Within DFT-HSE06, S migration by the interstitial mechanism in zinc-blende GaP (F-43m) (path: the lowest for long-range travel, charge 0) (remark: not checked against measurements) is found to have a lowest eigenvalue of the saddle-point elastic dipole tensor relative to the orientation-averaged ground state (positive for lattice expansion) of -5.8 eV, a middle principal value of the elastic dipole difference between the transition state and the orientational average of the ground state, positive for expansion of 4.5 eV and a max. principal value of the migration dipole tensor, transition state minus orientational average of the ground state (> 0 for expansion) of 5.6 eV.